{"formula": "3R-NbS2", "xc": "r2SCAN+D4", "maximum magnetic moment on an individual atom [μB]": 0.44, "magnetization [T]": 0.00, "magnetic energy difference ΔE = E_other − E_FM (lowest-energy other order) [meV per magnetic atom]": -8}
{"formula": "Ni26Rh2Pt49Cd", "sg": "P3", "xc": "r2SCAN meta-GGA", "maximum magnetic moment on an individual atom [μB]": 1.17, "magnetization [T]": 0.01, "absolute value of the spin polarization at E_F [%]": 1, "magnetic energy difference ΔE = E_other − E_FM (lowest-energy other order) [meV per magnetic atom]": -44}
{"formula": "LiCa3Fe12Ti16O48", "sg": "Cm", "xc": "r2SCAN+U", "maximum magnetic moment on an individual atom [μB]": 3.97, "magnetization [T]": 0.21, "magnetic energy difference ΔE = E_other − E_FM (lowest-energy other order) [meV per magnetic atom]": -1}
{"formula": "LiZn6Mo16TcO56", "sg": "P1", "xc": "r2SCAN meta-GGA", "remark": "the magnetic order is undecided", "maximum magnetic moment on an individual atom [μB]": 1.47, "magnetization [T]": 0.02, "magnetic energy difference ΔE = E_other − E_FM (lowest-energy other order) [meV per magnetic atom]": 0.0}
{"formula": "Ca4MnSi3", "sg": "I4/mcm", "xc": "r2SCAN meta-GGA", "maximum magnetic moment on an individual atom [μB]": 4.26, "magnetization [T]": 0.00, "absolute value of the spin polarization at E_F [%]": 0.00, "magnetic energy difference ΔE = E_other − E_FM (lowest-energy other order) [meV per magnetic atom]": -30}
{"formula": "K2BaV2(PO4)4", "sg": "P-1", "xc": "r2SCAN+U", "remark": "the magnetic order is undecided", "maximum magnetic moment on an individual atom [μB]": 0.82, "magnetization [T]": 0.07, "magnetic energy difference ΔE = E_other − E_FM (lowest-energy other order) [meV per magnetic atom]": 0.0}
{"formula": "Ca3La3Os2O12", "sg": "P1", "xc": "r2SCAN meta-GGA", "maximum magnetic moment on an individual atom [μB]": 1.35, "magnetization [T]": 0.00, "magnetic energy difference ΔE = E_other − E_FM (lowest-energy other order) [meV per magnetic atom]": -5}
{"formula": "Zn3Si7P6", "sg": "I-43m", "xc": "r2SCAN meta-GGA", "maximum magnetic moment on an individual atom [μB]": 0.10, "magnetization [T]": 0.06, "absolute value of the spin polarization at E_F [%]": 30}
{"formula": "Ca4Tc5O20", "sg": "C2/c", "xc": "r2SCAN meta-GGA", "remark": "the magnetic order is undecided", "maximum magnetic moment on an individual atom [μB]": 0.30, "magnetization [T]": 0.09, "absolute value of the spin polarization at E_F [%]": 100, "magnetic energy difference ΔE = E_other − E_FM (lowest-energy other order) [meV per magnetic atom]": 3}
{"formula": "NbSeS", "sg": "P-3m1", "xc": "r2SCAN+rVV10", "remark": "the magnetic order is undecided", "maximum magnetic moment on an individual atom [μB]": 0.45, "magnetization [T]": 0.15, "absolute value of the spin polarization at E_F [%]": 65, "magnetic energy difference ΔE = E_other − E_FM (lowest-energy other order) [meV per magnetic atom]": 1}
{"formula": "V2Mo3O12", "sg": "P1", "xc": "r2SCAN+U", "maximum magnetic moment on an individual atom [μB]": 0.96, "magnetization [T]": 0.00, "magnetic energy difference ΔE = E_other − E_FM (lowest-energy other order) [meV per magnetic atom]": -9.2}
{"formula": "CeCu4Cd", "sg": "F-43m", "xc": "r2SCAN meta-GGA", "maximum magnetic moment on an individual atom [μB]": 0.78, "magnetization [T]": 0.00, "absolute value of the spin polarization at E_F [%]": 0.00, "magnetic energy difference ΔE = E_other − E_FM (lowest-energy other order) [meV per magnetic atom]": -40}
{"formula": "HfNi14Si", "sg": "P4/mmm", "xc": "r2SCAN meta-GGA", "remark": "the magnetic order is undecided", "maximum magnetic moment on an individual atom [μB]": 0.94, "magnetization [T]": 0.45, "absolute value of the spin polarization at E_F [%]": 72, "magnetic energy difference ΔE = E_other − E_FM (lowest-energy other order) [meV per magnetic atom]": 0.0}
{"formula": "LiSr5GdMg5O12", "sg": "P21/m", "xc": "r2SCAN meta-GGA", "remark": "the magnetic order is undecided", "maximum magnetic moment on an individual atom [μB]": 6.87, "magnetization [T]": 0.26, "magnetic energy difference ΔE = E_other − E_FM (lowest-energy other order) [meV per magnetic atom]": 0.0}
{"formula": "Eu3IrC4", "sg": "C2/m", "xc": "r2SCAN+rVV10", "remark": "the magnetic order is undecided", "maximum magnetic moment on an individual atom [μB]": 6.68, "magnetization [T]": 1.80, "absolute value of the spin polarization at E_F [%]": 32, "magnetic energy difference ΔE = E_other − E_FM (lowest-energy other order) [meV per magnetic atom]": 3}
{"formula": "Sr7LaCu4V4O24", "sg": "P-43m", "xc": "r2SCAN meta-GGA", "maximum magnetic moment on an individual atom [μB]": 0.90, "magnetization [T]": 0.00, "absolute value of the spin polarization at E_F [%]": 0.00, "magnetic energy difference ΔE = E_other − E_FM (lowest-energy other order) [meV per magnetic atom]": -48.1}
{"formula": "Li2FeAlO4", "sg": "P2/m", "xc": "r2SCAN+U", "maximum magnetic moment on an individual atom [μB]": 3.98, "magnetization [T]": 0.00, "magnetic energy difference ΔE = E_other − E_FM (lowest-energy other order) [meV per magnetic atom]": -11}
{"formula": "HfV2N3", "sg": "C2/m", "xc": "r2SCAN meta-GGA", "maximum magnetic moment on an individual atom [μB]": 1.69, "magnetization [T]": 0.01, "absolute value of the spin polarization at E_F [%]": 33}
{"formula": "Ti2CuAl3", "sg": "R-3m", "xc": "r2SCAN meta-GGA", "maximum magnetic moment on an individual atom [μB]": 0.73, "magnetization [T]": 0.23, "absolute value of the spin polarization at E_F [%]": 41, "magnetic energy difference ΔE = E_other − E_FM (lowest-energy other order) [meV per magnetic atom]": 13}
{"formula": "Mn3Ga7", "sg": "C2/m", "xc": "r2SCAN meta-GGA", "maximum magnetic moment on an individual atom [μB]": 3.40, "magnetization [T]": 0.22, "absolute value of the spin polarization at E_F [%]": 9}
{"formula": "Y4Ta11ReO36", "sg": "P1", "xc": "r2SCANh", "remark": "the magnetic order is undecided", "maximum magnetic moment on an individual atom [μB]": 0.77, "magnetization [T]": 0.04}
{"formula": "VRu3", "sg": "P63/mmc", "xc": "r2SCAN meta-GGA", "maximum magnetic moment on an individual atom [μB]": 0.52, "magnetization [T]": 0.07, "absolute value of the spin polarization at E_F [%]": 12, "magnetic energy difference ΔE = E_other − E_FM (lowest-energy other order) [meV per magnetic atom]": 8}
{"formula": "Co5Ni2", "sg": "C2/m", "xc": "r2SCAN meta-GGA", "maximum magnetic moment on an individual atom [μB]": 1.98, "magnetization [T]": 1.65, "absolute value of the spin polarization at E_F [%]": 67, "magnetic energy difference ΔE = E_other − E_FM (lowest-energy other order) [meV per magnetic atom]": 108}
{"formula": "SrZrVGeO", "sg": "P4/nmm", "xc": "r2SCAN meta-GGA", "maximum magnetic moment on an individual atom [μB]": 1.38, "magnetization [T]": 0.00, "absolute value of the spin polarization at E_F [%]": 0.00, "magnetic energy difference ΔE = E_other − E_FM (lowest-energy other order) [meV per magnetic atom]": -61}